Simulation summary

Calculations on In₂Al₂As₂SbP [Pm, monoclinic] (-2% biaxial strain parallel to (100)) with PBE yield a volume per atom of 26.6 Å^3/atom.